Computed values

At the r2SCAN on HSE06 geometries level, Mg on Ti's site next to a vacancy of O in rutile TiO2 (P42/mnm) (charge -1, spin 1/2, about C1 symmetry) shows a net spin on all the Mg atoms of 0.00 electrons, a net spin on all the O atoms of 0.01 electrons and a net spin on all the Ti atoms of 0.99 electrons.